Crystal, Space group, Theory, Vibrational free energy (50 K) [meV/atom], Vibrational free energy (100 K) [meV/atom], Vibrational free energy (200 K) [meV/atom], Vibrational free energy (298 K) [meV/atom], Vibrational free energy (600 K) [meV/atom], Vibrational free energy (1000 K) [meV/atom]
Rb2PtC2, P-3m1, r²SCAN, 55, 49, 25, -8, -148, -389
Mn3PSe8, R-3m, r2SCAN+rVV10, 32, 29, 11, -18, -148, -380
C4H12Cl2FeO4, P21/c, r2SCAN+rVV10, 210, 209, 202, 192, 138, 29
CrTiTaO6, P42nm, r2SCAN+U, 73, 72, 64, 51, -27, -184
parakeldyshite (Na2ZrSi2O7), -, r²SCAN, 79, 78, 69, 54, -27, -188
Nb3Al2N, P4132, r²SCAN, 52, 51, 41, 22, -74, -259
double perovskite Sr2GdNbO6, -, r²SCAN, 54, 51, 39, 18, -85, -278
KMgIrCl6, P-31c, r2SCAN+rVV10, 34, 30, 11, -18, -150, -384
bismuth magnesium titanate (Bi2MgTiO6), R3, r²SCAN, 59, 56, 45, 25, -71, -256
MnCu7, Fm-3m, r²SCAN, 31, 28, 10, -18, -148, -381
perovskite YGaO3, Pnma, r²SCAN, 64, 63, 55, 39, -45, -213
Ca2GaAlO5, Ima2, r²SCAN, 69, 68, 61, 46, -34, -195
SrCaSn2Te4, P2/m, r2SCAN+rVV10, 16, 7, -25, -68, -247, -544
B-type Sc2O3, C2/m, r²SCAN, 69, 68, 61, 48, -30, -188
C16H24Mn2N2O10, P-1, r2SCAN+rVV10, 208, 207, 201, 191, 141, 38
SrLaMo2O8, I-4, r2SCAN+U, 64, 61, 50, 30, -66, -250
Sn2SeS, Pmn21, r2SCAN+rVV10, 22, 16, -11, -49, -209, -481
Ag3SnP7, P21/m, r²SCAN, 43, 39, 23, -3, -123, -340
ytterbium(II) chloride (YbCl2), Pbca, r²SCAN, 24, 18, -6, -42, -195, -458
Cu3Al, Pmmn, r²SCAN, 35, 33, 17, -9, -130, -351
Cs3V2Cl9, P63/mmc, r2SCAN+U+rVV10, 27, 21, -3, -38, -189, -448
C16H18Cs2N4O12V2, P-1, r2SCAN+rVV10, 182, 180, 173, 162, 104, -13
HfCl4, P2/c, r2SCAN+rVV10, 31, 26, 3, -29, -172, -421
Mn(SeO4)2, C2/m, r2SCAN+rVV10, 77, 75, 64, 47, -38, -205
ZnMnF6, P-31c, r2SCAN+U, 59, 57, 47, 29, -64, -243
germanium disulfide (GeS2), Ibam, r2SCAN+rVV10, 43, 38, 21, -6, -129, -350
Sr2BiAlSe5, Cmc21, r2SCAN+rVV10, 25, 19, -6, -42, -196, -460
La2YSbO7, Imma, r²SCAN, 59, 57, 46, 27, -68, -251
LiSi2B, P42/nmc, r²SCAN, 73, 73, 68, 55, -16, -167
perovskite dysprosium chromite, -, r2SCAN+U, 68, 66, 58, 43, -40, -204
O1-NiO2, P-3m1, r2SCAN+U+rVV10, 89, 89, 84, 75, 15, -117
HgVO3, P-1, r2SCAN+rVV10, 64, 61, 46, 23, -82, -276